With rev-vdW-DF2, we obtain for the HCl dissociation step (HCl* → Cl* + H*) on PtSi(011) with Si termination in the b < a < c setting a length of the breaking Cl-H bond in the transition state of 1.43 Å, an absolute value of the transition-state imaginary frequency, frozen slab of 162 1/cm, a Bader charge on the adsorbate in the transition state (net) of -0.14 e and a ZPE(TS) − ZPE(reactant state) of -0.05 eV.